Simulation summary

crystal; space group; case; functional; remark; result
orthorhombic In4LaCa; Imm2; -; vdW-DF-C09; -; volume 27.1 Å³/atom
hexagonal MnCo4Fe; P6/mmm; -2.4% uniaxial strain along [0001]; PBEsol; doubtful; "lattice constant a 3.914 Å; lattice constant c 4.726 Å; density 9.178 g/cm³; mean distance to the nearest neighbour 2.294 Å; shortest distance from Mn to its first shell of neighbours 2.363 Å; longest distance from Mn to its first shell of neighbours 2.558 Å"